Calculated properties

We ran WC on Zn3CaBa2O3S3 (R3) (-3% (0001) biaxial strain) and found that its calculated Eg (direct) is 2.523 eV. We ran DFT (PBEsol) on Y2MgSiO6 (I4/m) (constrained to the MgLa2SiO6 lattice) and found that its calculated Eg (direct) is 3.620 eV. We ran LAK on ZnMg4O5 (C2/m) and found that its calculated Eg (direct) is 5.050 eV. We ran HSE03 on Ga3B2NP4 (R3m) and found that its calculated Eg (direct) is 0.224 eV.